DFT results

Calculations on monoclinic GaIn2P2As [Cm, #8] with MACE-MPA-0 (machine-learned potential) yield a transverse sound velocity vt of the polycrystalline aggregate of 2.474 km/s and an elastic Debye temperature θD of 279.4 K.
Calculations on monoclinic Hf3ZrSn4S16 [P2/m, #10] with PET-MAD-S 1.6+D3(BJ) (machine-learned potential) yield a transverse sound velocity vt of the polycrystalline aggregate of 2.417 km/s and an elastic Debye temperature θD of 280.7 K.
With MACE-MPA-0 (machine-learned potential), we obtain for rhombohedral Fe2ScIn3S8 [R-3m, #166] a transverse sound velocity vt of the polycrystalline aggregate of 2.579 km/s and an elastic Debye temperature θD of 309.9 K.
Calculations on Si6Ge3CSn2 [Cm] with PET-OMat-S (machine-learned potential) yield a transverse sound velocity vt of the polycrystalline aggregate of 3.188 km/s and an elastic Debye temperature θD of 379.6 K.